{"formula": "SrTi3O7(101) surface", "sg": "P21/m", "xc": "r²SCAN", "ionization potential [eV]": 6.93}
{"formula": "perovskite RbUO3(100) surface", "xc": "r²SCAN", "ionization potential [eV]": 2.44}
{"formula": "TiGeF6(210) surface", "sg": "Fm-3m", "xc": "r²SCAN", "ionization potential [eV]": 7.86}
{"formula": "ScGeSe3", "sg": "R-3", "case": "(0001) surface", "xc": "r2SCAN+rVV10", "ionization potential [eV]": 6.38}